DFT results

Within r2SCAN-D4//ωB97X-D3(BJ), the gas-phase dissociation ScEt2(NH2) → ScEt(NH2) + C2H5 (remark: not checked against measurements) is found to have a 0 K bond dissociation energy of 2.72 eV.

the gas-phase dissociation Mg(EtCp)(OH) → Mg(EtCp) + OH was studied in r2SCAN-D4//ωB97X-D3(BJ) (remark: not checked against measurements), where its 0 K bond dissociation energy equals 4.50 eV.